According to DFT (PBEsol), CuAu-ordered InGaP2 [P-4m2] has a density of 4.531 g/cm³, a mean distance to the nearest neighbour of 2.415 Å, a lattice constant a of 3.987 Å, a lattice constant c of 5.684 Å and a mean distance from the P site to its 4 nearest neighbours of 2.450 Å.

According to DFT (PBE), hexagonal BiPbO₂ [P6₃/mmc] has a density of 9.148 g/cm³, a mean distance to the nearest neighbour of 2.324 Å, a lattice constant a of 3.605 Å, a lattice constant c of 14.46 Å and a mean distance from the Bi site to its 2 nearest neighbours of 2.273 Å.

Experiment gives AgScSe2 (orthorhombic, AgErSe2 type, P212121) a density of 5.33 g/cm³ (X-ray density). According to DFT (PBE), tetragonal AgScSe₂ [P4/mmm] has a density of 5.988 g/cm³, a mean distance to the nearest neighbour of 2.756 Å, a lattice constant a of 3.954 Å, a lattice constant c of 5.513 Å and a mean distance from the Sc site to its 6 nearest neighbours of 2.783 Å.

According to DFT (PBEsol), BaCaNb2O6 [P4/mmm] has a density of 5.821 g/cm³, a mean distance to the nearest neighbour of 2.166 Å, a lattice constant a of 4.033 Å, a lattice constant c of 8.055 Å and a mean distance from the Nb site to its 6 nearest neighbours of 2.016 Å.

Experimentally, CrBr2 (monoclinic, C2/m) at ambient pressure has a density of 4.236 g/cm³ (298 K). According to rVV10, trigonal CrBr₂ [P3̄m1] (3 GPa) has a density of 4.963 g/cm³, a mean distance to the nearest neighbour of 2.642 Å and a shortest distance from Cr to another atom of 2.642 Å.

According to DFT (r2SCAN), orthorhombic ZnGeN₂ [Ima2] (20 GPa) has a density of 6.901 g/cm³, a mean distance to the nearest neighbour of 1.865 Å, a shortest distance from Zn to its first shell of neighbours of 1.983 Å, a longest distance from Zn to its first shell of neighbours of 2.068 Å and a change in volume of -25.84 %.

Measurements on Mg3Au (P63/mmc) find a = 4.63, c = 8.44 Å (DO_18). At the DFT (r2SCAN) level, hexagonal Mg₃Au [P6₃/mmc] shows a density of 5.627 g/cm³, a mean distance to the nearest neighbour of 2.728 Å, a lattice constant a of 4.667 Å, a lattice constant c of 8.443 Å and a mean distance from the Au site to its 11 nearest neighbours of 2.909 Å.

At the DFT (PBE) level, cubic Cu₃Fe [Fm3̄m] shows a density of 8.399 g/cm³, a mean distance to the nearest neighbour of 2.511 Å, a lattice constant a of 5.798 Å and a mean distance from the Cu site to its 8 nearest neighbours of 2.511 Å.

At the DFT (PBEsol) level, cubic Ba₂ZnWO₆ [Fm3̄m] (uniaxial [110] strain of +1.2%) shows a density of 7.740 g/cm³, a mean distance to the nearest neighbour of 2.132 Å, a shortest distance from O to its first shell of neighbours of 1.929 Å, a longest distance from O to its first shell of neighbours of 2.136 Å and a mean transverse strain of -0.348 %.

At the rev-vdW-DF2 level, orthorhombic ordered W₀.₅Mo₀.₅S₃ [Amm2] shows a density of 4.627 g/cm³, a mean distance to the nearest neighbour of 2.258 Å, a lattice constant a of 4.663 Å, a lattice constant b of 4.531 Å, a lattice constant c of 16.04 Å and a mean distance from the S site to its first shell of neighbours of 2.336 Å.

According to DFT (PBE), tetragonal Mn₆InGeC₂ [P4/mmm] has a density of 7.800 g/cm³, a mean distance to the nearest neighbour of 2.080 Å, a lattice constant a of 3.841 Å, a lattice constant c of 7.808 Å and a mean distance from the In site to its 12 nearest neighbours of 2.818 Å.

Experimentally, SrF2 (phase not stated) has a density of 4.311 g/cm³ (140 K). At the DFT (PBEsol) level, PbCl2-type SrF₂ shows a density of 4.802 g/cm³, a mean distance to the nearest neighbour of 2.447 Å, a lattice constant a of 6.251 Å, a lattice constant b of 3.768 Å, a lattice constant c of 7.378 Å and a mean distance from the Sr site to its 7 nearest neighbours of 2.484 Å.

According to DFT (LDA), CaZnO2 [P3m1] has a density of 4.093 g/cm³, a mean distance to the nearest neighbour of 2.003 Å, a lattice constant a of 3.461 Å, a lattice constant c of 5.376 Å and a mean distance from the Ca site to its 4 nearest neighbours of 2.157 Å.

At the DFT (PBEsol) level, tetragonal CoFePt₂ [P4/mmm] (remark: not the ground state) shows a density of 16.09 g/cm³, a mean distance to the nearest neighbour of 2.626 Å, a lattice constant a of 3.782 Å, a lattice constant c of 3.643 Å and a mean distance from the Co site to its 12 nearest neighbours of 2.642 Å.

At the DFT (PBEsol) level, trigonal VMoN₂ [P3̄m1] (P3̄m1-ordered, unlike-pair fraction 12%) shows a density of 7.949 g/cm³, a mean distance to the nearest neighbour of 2.091 Å, a lattice constant a of 2.781 Å and a lattice constant c of 21.82 Å.

According to DFT (PBEsol), tetragonal CaGe₂ [I4/mmm] has a density of 4.811 g/cm³, a mean distance to the nearest neighbour of 2.819 Å, a lattice constant a of 3.526 Å, a lattice constant c of 10.29 Å and a shortest distance from Ca to another atom of 3.078 Å.

According to DFT (PBE), KLiNb2O6 [R3m] (R3m order with 70% unlike pairs) has a density of 3.565 g/cm³, a mean distance to the nearest neighbour of 1.961 Å, a lattice constant a of 5.754 Å and a lattice constant c of 31.95 Å.

At the DFT (r2SCAN) level, Nb2RuAg [P4/mmm] shows a density of 9.789 g/cm³, a mean distance to the nearest neighbour of 2.763 Å, a lattice constant a of 2.902 Å, a lattice constant c of 7.952 Å and a mean distance from the Ag site to its 12 nearest neighbours of 2.970 Å.

As measured, unstrained ZrN (cubic, Fm-3m) has a density of 7.3 g/cm³ (293 K). At the DFT (PBEsol) level, rock-salt ZrN (uniaxial [001] strain of +2.25%) shows a density of 7.287 g/cm³, a mean distance to the nearest neighbour of 2.269 Å, a shortest distance from N to its first shell of neighbours of 2.269 Å, a longest distance from N to its first shell of neighbours of 2.328 Å and a mean transverse strain of -0.348 %.

At the DFT (PBEsol) level, ZrAlMo4N6 [P-3m1] shows a density of 8.205 g/cm³, a mean distance to the nearest neighbour of 2.132 Å, a lattice constant a of 2.862 Å, a lattice constant c of 16.72 Å and a mean distance from the Al site to its 6 nearest neighbours of 2.027 Å.

According to DFT (PBE), alpha′-Ag₃In [Pm3̄m] (uniaxial [001] strain of +2%) (remark: doubtful: the k-mesh, or the interpolation on it, may be too coarse) has a density of 9.589 g/cm³, a mean distance to the nearest neighbour of 2.964 Å, a shortest distance from In to its first shell of neighbours of 2.964 Å, a longest distance from In to its first shell of neighbours of 3.010 Å and a mean transverse strain of -1.053 %.

According to DFT (PBE), trigonal Ba₂OS [P3m1] has a density of 3.826 g/cm³, a mean distance to the nearest neighbour of 2.711 Å, a lattice constant a of 4.622 Å, a lattice constant c of 7.570 Å and a mean distance from the S site to its 4 nearest neighbours of 2.969 Å.

At the DFT (PBE) level, Li2NbSbO6 [R-3] shows a density of 4.994 g/cm³, a mean distance to the nearest neighbour of 1.987 Å, a lattice constant a of 5.195 Å, a lattice constant c of 13.85 Å and a mean distance from the Sb site to its 6 nearest neighbours of 2.005 Å.

In the lab, CdSe (P63mc) shows a density of 5.74 g/cm³ (300 K). At the PBE+D3(BJ) level, trigonal CdSe [P3₂21] shows a density of 6.536 g/cm³, a mean distance to the nearest neighbour of 2.635 Å, a lattice constant a of 4.137 Å, a lattice constant c of 9.841 Å and a mean distance from the Cd site to its 2 nearest neighbours of 2.635 Å.